tetragonal NiPa3As6 (space group P4/nmm, #129) / r²SCAN / ρ_calc 9.82 g cm⁻³ / formation energy with respect to competing phases 22 meV atom⁻¹ / cohesive energy per atom 5.09 eV/atom / D(EF) 0.48 per eV per atom
tetragonal Ca2LiH4 (space group I4/mmm, #139) / r²SCAN / ρ_calc 1.85 g cm⁻³ / formation energy with respect to competing phases 105 meV atom⁻¹ / D(EF) 0.21 per eV per atom
tetragonal CoCs3I5 (space group I4/mcm, #140) / GGA-PBE / ρ_calc 4.02 g cm⁻³ / formation energy with respect to competing phases 5 meV atom⁻¹ / cohesive energy per atom 2.62 eV/atom
rhombohedral CrPdO2 (space group R-3m, #166) / r²SCAN+U / ρ_calc 7.03 g cm⁻³ / formation energy with respect to competing phases -18 meV atom⁻¹ / D(EF) 0.13 per eV per atom
Heusler GaNbRu2 / r²SCAN / ρ_calc 10.38 g cm⁻³ / formation energy with respect to competing phases -202 meV atom⁻¹ / cohesive energy per atom 6.04 eV/atom / D(EF) 0.044 per eV per atom
trigonal Cr2MnO8 (space group P-3, #147) / r²SCAN+U+rVV10 / ρ_calc 3.36 g cm⁻³ / formation energy with respect to competing phases 99 meV atom⁻¹
hexagonal Os3ZrB2 (space group P6/mmm, #191) / GGA-PBE / ρ_calc 14.53 g cm⁻³ / formation energy with respect to competing phases 178 meV atom⁻¹ / cohesive energy per atom 7.65 eV/atom / D(EF) 0.72 per eV per atom
orthorhombic Eu2SiS4 (space group Fddd, #70) / GGA-PBE / ρ_calc 4.15 g cm⁻³ / formation energy with respect to competing phases 36 meV atom⁻¹ / cohesive energy per atom 4.46 eV/atom / D(EF) 0.09 per eV per atom [measured: Eu2SiS4 (monoclinic, P21/m): density = 4.563 g/cm³ (100 K, calculated from X-ray cell)]
NaNiVF6 (space group R3) / r²SCAN+U / ρ_calc 3.62 g cm⁻³ / formation energy with respect to competing phases 40 meV atom⁻¹
hexagonal perovskite NiRbCl3 / r²SCAN+U+rVV10 / ρ_calc 3.44 g cm⁻³ / formation energy with respect to competing phases -34 meV atom⁻¹
CoPd2Te2 (space group R-3m) / r²SCAN / ρ_calc 7.95 g cm⁻³ / formation energy with respect to competing phases 149 meV atom⁻¹ / cohesive energy per atom 3.64 eV/atom / D(EF) 0.54 per eV per atom
monoclinic BaSi2O2N2 (space group P21, #4) / r²SCAN / ρ_calc 4.39 g cm⁻³ / cohesive energy per atom 6.09 eV/atom
orthorhombic Bi2Tl3Cs3 (space group Cmcm, #63) / GGA-PBE / ρ_calc 5.70 g cm⁻³ / formation energy with respect to competing phases -26 meV atom⁻¹ / cohesive energy per atom 1.94 eV/atom
tetragonal W5Ge3 (space group I4/mcm, #140) / GGA-PBE / ρ_calc 15.29 g cm⁻³ / formation energy with respect to competing phases 200 meV atom⁻¹ / cohesive energy per atom 6.45 eV/atom / D(EF) 0.58 per eV per atom
B2 IrHf (space group Pm-3m, #221), spin-unpolarized / r²SCAN / ρ_calc 17.64 g cm⁻³ / cohesive energy per atom 7.67 eV/atom / D(EF) 0.836 per eV per atom
orthorhombic Fe2ClF5 (space group Imm2, #44) / r²SCAN+U / ρ_calc 3.51 g cm⁻³ / formation energy with respect to competing phases 51 meV atom⁻¹
hexagonal PtScP (space group P63/mmc, #194) / r²SCAN / ρ_calc 8.81 g cm⁻³ / formation energy with respect to competing phases 34 meV atom⁻¹ / cohesive energy per atom 5.69 eV/atom / D(EF) 0.43 per eV per atom
monoclinic ordered Sr0.5Ca0.5SiN2 (space group Pc, #7) / r²SCAN / ρ_calc 3.78 g cm⁻³ / formation energy with respect to competing phases 15 meV atom⁻¹ / cohesive energy per atom 5.44 eV/atom
monoclinic RhMg3 (space group C2/m, #12) / r²SCAN / ρ_calc 4.03 g cm⁻³ / cohesive energy per atom 2.98 eV/atom / D(EF) 0.328 per eV per atom
hexagonal CuSc2P2 (space group P63/mmc, #194) / GGA-PBE / ρ_calc 4.27 g cm⁻³ / formation energy with respect to competing phases 26 meV atom⁻¹ / cohesive energy per atom 4.94 eV/atom / D(EF) 0.37 per eV per atom
Cs3LiPb4 (space group Cmcm) / r²SCAN / ρ_calc 5.39 g cm⁻³ / formation energy with respect to competing phases 43 meV atom⁻¹ / cohesive energy per atom 2.23 eV/atom
tetragonal NiTa4Se (space group P4/nmm, #129), spin-unpolarized / r²SCAN+rVV10 / ρ_calc 13.88 g cm⁻³ / cohesive energy per atom 7.02 eV/atom / D(EF) 0.89 per eV per atom
orthorhombic MnN (space group Cccm, #66) / r²SCAN / ρ_calc 5.30 g cm⁻³ / formation energy with respect to competing phases 190 meV atom⁻¹ / cohesive energy per atom 4.41 eV/atom
orthorhombic Os2GdB2 (space group Fddd, #70) / r²SCAN / ρ_calc 12.64 g cm⁻³ / formation energy with respect to competing phases -65 meV atom⁻¹ / cohesive energy per atom 7.04 eV/atom / D(EF) 0.29 per eV per atom